PBEsol predicts that a sheet of InGaSeTe has a directionally averaged hole effective mass (harmonic mean) of 0.194 m₀. PW91 predicts that BaCaTi2O6 (P4mm) has a directionally averaged hole effective mass (harmonic mean) of 1.424 m₀. AM05 predicts that yttrium monoaluminate (R32) (remark: doubtful) has a directionally averaged hole effective mass (harmonic mean) of 1.971 m₀. r2SCAN+rVV10 gives Mo₄S₇Se (Cm) a directionally averaged hole effective mass (harmonic mean) of 0.707 m₀.